Simulation summary

cubic aluminum arsenide, +0.8% biaxial strain parallel to (111) by GGA-PBEsol → theoretical bandgap 1.29 eV; vs experiment: unstrained AlAs (F-43m): band gap = 2.17 eV (298 K)
Cu2MoTi (P4mm, No. 99) by GGA-PBEsol → theoretical bandgap 0.00 eV